Computed values

Task: estimate the rev-vdW-DF2 result for an ordered monolayer of the thiol C18H38S (R-SH → RS* + ½ H2, R = octadecyl) on pristine NiAl(110) (coverage 3.46 molecules nm⁻², 2 per surface cell).
Answer: n(gauche) for the tail bonds 0 per cell, mean number of adsorbate–substrate bonds 2.5 per molecule, average S(molecule)–Ni(surface) bond distance 2.28 Å and average S(molecule)–Al(surface) bond distance 2.42 Å